formula  space group  case  method  computed electronic gap between occupied and empty levels [eV]
rhombohedral Sb₂Te₃  R3̄m  arsenic atom occupying a tellurium lattice site (As_Te) (6-fold site), dopant: As, 4.76%  optB88-vdW  0.000